Simulation summary

Task: estimate the r²SCAN-L result for a neutral Ga vacancy (V_Ga) in orthorhombic SnGa2Sr5 (space group Fmmm, no. 69) (relative to the pure elements, supercell of 32 atoms) (remark: doubtful: it includes the strain energy of another functional's geometry).
Answer: E_f 1.40 eV

Task: estimate the MACE-MPA-0+D3(BJ) (machine-learned potential) result for a neutral K vacancy (V_K) in tetragonal MgKCl3 (space group P4/mbm, no. 127) (relative to the pure elements, supercell of 40 atoms).
Answer: E_f 4.32 eV